Simulation summary

(100) NbHf₃CN₂ surface (space group I4mm, tetragonal), d_slab = 9.0 Å; PBEsol; N(E) within ~0.2 eV of EF: 0.507 states/eV per atom
(110) AlFe₃Si₂ surface (space group P4/mmm, tetragonal), d_slab = 5.8 Å; r2SCAN (remark: doubtful); N(E) within ~0.2 eV of EF: 0.568 states/eV per atom; degree of spin polarisation around EF: -56.99 %; max. atomic spin moment ms: 2.454 μB
Al₄Pt₂Ru (space group R3̄m, rhombohedral); r2SCAN+rVV10; N(E) within ~0.2 eV of EF: 0.254 states/eV per atom
(100) AgPSe surface (space group Pnma, orthorhombic), d_slab = 12.3 Å; MS-PBEl; N(E) within ~0.2 eV of EF: 0.138 states/eV per atom